amorphous InGaZnO4 (cooled at 270 K/ps), O atom (bonded to 3 In and 1 Zn; 3.49 Å from the defect) at an O vacancy (charge 0; the missing O was bonded to 2 In and 2 Zn; nearest metals Zn at 1.5 Å, Zn at 1.9 Å, In at 1.9 Å, In at 2.4 Å and Ga at 3.5 Å) by LAK on r2SCAN geometries (remark: such values missed their lab check; a learned potential made the glass) => C_Q(¹⁷O) 2.99 MHz
In-Ga-Zn oxide (amorphous, 2:1:3 metal atomic ratio), O atom (bonded to 1 Ga and 3 Zn; 3.26 Å from the defect) at interstitial H (charge -1; as H on metal; nearest metals Zn at 1.6 Å, Zn at 1.7 Å, In at 2.9 Å, In at 3.1 Å and Zn at 3.3 Å) by HSE06 on r2SCAN geometries (remark: such values missed their lab check; a learned potential made the glass; usually not the lowest form at this charge) => C_Q(¹⁷O) 1.72 MHz
In-Ga-Zn oxide (amorphous, 10:1:1 metal atomic ratio), O atom (bonded to 4 In; 3.22 Å from the defect) at an O vacancy holding one H (charge +1; as H on metal; the missing O was bonded to 3 In; nearest metals In at 1.9 Å, In at 2.2 Å, In at 2.8 Å, In at 3.3 Å and In at 3.6 Å) by HSE06 on r2SCAN geometries (remark: such values missed their lab check; a learned potential made the glass) => C_Q(¹⁷O) -2.92 MHz
In-Ga-Zn oxide (amorphous, 1:1:2 metal atomic ratio), O atom (bonded to 3 In and 1 Zn; to 2 In and 1 Zn without the defect; 3.44 Å from the defect) at interstitial H (charge +1; as a hydroxyl; nearest metals Zn at 2.6 Å, In at 2.6 Å, In at 2.8 Å, Zn at 2.8 Å and Ga at 3.0 Å) by HSE06 on r2SCAN geometries (remark: such values missed their lab check; a learned potential made the glass) => C_Q(¹⁷O) 2.20 MHz
amorphous oxide of In and Zn in the atomic ratio 1:5, O atom (bonded to 1 In and 3 Zn at 2.01 to 2.12 Å), sample 2, generated by quenching, no defect introduced by r2SCAN with semicore states (remark: such values missed their lab check; a learned potential made the glass; the sign means little, as η is near 1) => C_Q(¹⁷O) -2.85 MHz
amorphous In-Ga-Zn oxide (In:Ga:Zn = 5:1:6), O atom (bonded to 2 In and 1 Zn; 1.82 Å from the defect) at interstitial H (charge -1; as a hydroxyl; nearest metals In at 2.6 Å, Zn at 2.6 Å, In at 2.7 Å, Zn at 2.7 Å and In at 2.8 Å) by HSE06 on r2SCAN geometries (remark: such values missed their lab check; a learned potential made the glass; the structure isn't a minimum in HSE06; it may ionize in a larger cell; metals trap two of the electrons, and in HSE06 such forms are almost never as stable as charge +1; the sign means little, as η is near 1) => C_Q(¹⁷O) -3.30 MHz
amorphous oxide of In and Zn in the atomic ratio 1:1, O atom (bonded to 1 In and 3 Zn; to 2 In and 2 Zn without the defect; 3.06 Å from the defect) at an O vacancy (charge +2; the missing O was bonded to 1 In and 3 Zn; nearest metals Zn at 2.3 Å, Zn at 2.3 Å, Zn at 2.5 Å, In at 2.5 Å and Zn at 3.0 Å) by HSE06 on r2SCAN geometries (remark: such values missed their lab check; a learned potential made the glass) => C_Q(¹⁷O) 2.15 MHz
In-Ga-Zn oxide (amorphous, 2:1:1 metal atomic ratio), O atom (bonded to 2 In and 2 Zn; 2.51 Å from the defect) at interstitial H (charge -1; as H on metal; nearest metals In at 1.8 Å, In at 2.3 Å, Zn at 2.4 Å, Zn at 3.0 Å and Zn at 3.1 Å) by r2SCAN meta-GGA (remark: such values missed their lab check; a learned potential made the glass; usually not the lowest form at this charge) => C_Q(¹⁷O) -1.51 MHz, EFG asymmetry parameter η 0.83
amorphous oxide of In and Ga in the atomic ratio 1:5, O atom (bonded to 3 Ga; 3.24 Å from the defect) at interstitial H (charge +1; as a hydroxyl; nearest metals Ga at 2.4 Å, Ga at 2.6 Å, In at 2.7 Å, Ga at 2.9 Å and Ga at 3.6 Å) by HSE06 on r2SCAN geometries (remark: such values missed their lab check; a learned potential made the glass) => C_Q(¹⁷O) 4.73 MHz
In-Ga-Zn oxide (amorphous, 4:1:1 metal atomic ratio), O atom (bonded to 1 In, 1 Ga and 2 Zn; to 1 In, 1 Ga and 1 Zn without the defect; 3.20 Å from the defect) at an O vacancy holding two H (charge +2; as one H on metal and a hydroxyl; the missing O was bonded to 3 In and 1 Ga; nearest metals In at 2.2 Å, In at 2.2 Å, In at 2.3 Å, Ga at 2.4 Å and In at 3.1 Å) by HSE06 on r2SCAN geometries (remark: such values missed their lab check; a learned potential made the glass) => C_Q(¹⁷O) -2.35 MHz
In-Ga-Zn oxide (amorphous, 2:1:2 metal atomic ratio), O atom (bonded to 3 In and 1 Zn; 2.59 Å from the defect) at an O vacancy holding two H (charge +2; as one H on metal and a hydroxyl; the missing O was bonded to 2 In and 2 Zn; nearest metals In at 2.2 Å, In at 2.6 Å, Zn at 2.7 Å, Zn at 3.0 Å and In at 3.8 Å) by LAK on r2SCAN geometries (remark: such values missed their lab check; a learned potential made the glass; the structure isn't a minimum in HSE06) => C_Q(¹⁷O) 1.15 MHz
amorphous oxide of In and Ga in the atomic ratio 1:1, O atom (bonded to 2 In and 1 Ga; 3.95 Å from the defect) at an O vacancy holding one H (charge +1; as H on metal; the missing O was bonded to 2 In and 1 Ga; nearest metals In at 1.8 Å, In at 2.0 Å, Ga at 2.8 Å, In at 3.6 Å and Ga at 3.7 Å) by LAK on r2SCAN geometries (remark: such values missed their lab check; a learned potential made the glass; includes a lasting rearrangement of the glass) => C_Q(¹⁷O) 5.34 MHz
In-Ga-Zn oxide (amorphous, 1:3:2 metal atomic ratio), O atom (bonded to 3 Ga; 2.71 Å from the defect) at interstitial H (charge +1; as a hydroxyl; nearest metals Ga at 2.4 Å, Zn at 2.5 Å, Ga at 2.9 Å, In at 3.0 Å and In at 3.0 Å) by r2SCAN meta-GGA (remark: such values missed their lab check; a learned potential made the glass) => C_Q(¹⁷O) 6.06 MHz, EFG asymmetry parameter η 0.22
amorphous In-Ga-Zn oxide (In:Ga:Zn = 1:3:6), O atom (bonded to 1 Ga and 3 Zn; 3.28 Å from the defect) at an O vacancy (charge 0; the missing O was bonded to 4 Zn; nearest metals Zn at 1.6 Å, Zn at 1.7 Å, Zn at 1.8 Å, Zn at 1.9 Å and Zn at 2.7 Å) by HSE06 on r2SCAN geometries (remark: such values missed their lab check; a learned potential made the glass) => C_Q(¹⁷O) -2.68 MHz
amorphous In-Ga-Zn oxide (In:Ga:Zn = 5:1:3), O atom (bonded to 3 In and 1 Zn; 2.81 Å from the defect) at an O vacancy holding one H (charge +1; as H on metal; the missing O was bonded to 2 In, 1 Ga and 1 Zn; nearest metals Ga at 2.0 Å, In at 2.3 Å, In at 2.5 Å, Zn at 2.5 Å and In at 3.4 Å) by LAK on r2SCAN geometries (remark: such values missed their lab check; a learned potential made the glass) => C_Q(¹⁷O) -3.24 MHz
In-Ga-Zn oxide (amorphous, 1:2:1 metal atomic ratio), O atom (bonded to 1 In, 2 Ga and 1 Zn; 2.79 Å from the defect) at an O vacancy holding two H (charge +2; as one H on metal and a hydroxyl; the missing O was bonded to 1 In, 2 Ga and 1 Zn; nearest metals Zn at 1.8 Å, In at 2.0 Å, Ga at 2.4 Å, Ga at 2.8 Å and Ga at 3.2 Å) by LAK on r2SCAN geometries (remark: such values missed their lab check; a learned potential made the glass; includes a lasting rearrangement of the glass; the sign means little, as η is near 1) => C_Q(¹⁷O) -2.57 MHz
amorphous oxide of In and Zn in the atomic ratio 1:3, O atom (bonded to 3 In and 1 Zn; to 3 In and 2 Zn without the defect; 3.04 Å from the defect) at interstitial H (charge +1; as a hydroxyl; nearest metals Zn at 2.4 Å, Zn at 2.4 Å, Zn at 2.5 Å, Zn at 2.9 Å and Zn at 2.9 Å) by HSE06 on r2SCAN geometries (remark: such values missed their lab check; a learned potential made the glass) => C_Q(¹⁷O) 4.69 MHz
In-Ga-Zn oxide (amorphous, 3:1:1 metal atomic ratio), O atom (bonded to 2 In and 2 Zn; 3.05 Å from the defect) at interstitial H (charge -1; as H on metal; nearest metals Zn at 1.7 Å, In at 1.9 Å, Zn at 2.3 Å, In at 2.7 Å and In at 3.3 Å) by LAK on r2SCAN geometries (remark: such values missed their lab check; a learned potential made the glass; usually not the lowest form at this charge; includes a lasting rearrangement of the glass) => C_Q(¹⁷O) 3.02 MHz
In-Ga-Zn oxide (amorphous, 3:1:2 metal atomic ratio), O atom (bonded to 2 In and 2 Zn; 3.07 Å from the defect) at an O vacancy holding one H (charge -1; as H on metal; the missing O was bonded to 2 In, 1 Ga and 1 Zn; nearest metals Zn at 1.9 Å, Ga at 2.0 Å, In at 2.1 Å, In at 2.4 Å and Ga at 3.4 Å) by LAK on r2SCAN geometries (remark: such values missed their lab check; a learned potential made the glass; it may ionize in a larger cell; metals trap two of the electrons, and in HSE06 such forms are almost never as stable as charge +1) => C_Q(¹⁷O) -2.77 MHz
amorphous In-Ga-Zn oxide (In:Ga:Zn = 3:2:1), O atom (bonded to 2 In, 1 Ga and 1 Zn at 1.82 to 2.34 Å), defect-free, quenched sample 1 by LAK on r2SCAN geometries (remark: such values missed their lab check; a learned potential made the glass) => C_Q(¹⁷O) -2.84 MHz
In-Ga-Zn oxide (amorphous, 4:2:3 metal atomic ratio), O atom (bonded to 2 In and 1 Ga; 2.57 Å from the defect) at interstitial H (charge -1; as H on metal; nearest metals In at 1.8 Å, Zn at 1.8 Å, Ga at 2.8 Å, In at 2.9 Å and Zn at 3.0 Å) by HSE06 on r2SCAN geometries (remark: such values missed their lab check; a learned potential made the glass; usually not the lowest form at this charge) => C_Q(¹⁷O) 5.22 MHz